| Crystal | Case | Method | Remark | Segregation energy from a substitutional site in bulk Mo (negative if bound) [eV] |
|---|---|---|---|---|
| Al impurity at the bcc-Mo Σ13(510)[001] STGB | substitutional at a Mo site 3.0 Å from the GB plane, one solute per 0.76 nm² | r2SCAN | this method missed its lab check | 0.06 |